PBE0-D3(BJ) run on gas-phase reaction FeCpCl(CO)2 → FeCpCl(CO) + CO finished: R(Fe-C_LG) in the reactant, LG = leaving group = 1.768 Å, total Wiberg-Mayer bond order to the leaving ligand = 0.88, relaxed force constant of the breaking bond = 290 N/m, Bader charge of the leaving ligand in the reactant = -0.10 e, electronic dissociation energy to unrelaxed fragments = 154 kJ mol⁻¹
PBE0-D3(BJ) run on the gas-phase reaction Fe(CO)4(OH2) → Fe(CO)3(OH2) + CO finished: R(Fe-C_LG) in the reactant, LG = leaving group = 1.796 Å, total Wiberg-Mayer bond order to the leaving ligand = 0.79, relaxed force constant of the breaking bond = 263 N/m, Bader charge of the leaving ligand in the reactant = -0.23 e, electronic dissociation energy to unrelaxed fragments = 206 kJ mol⁻¹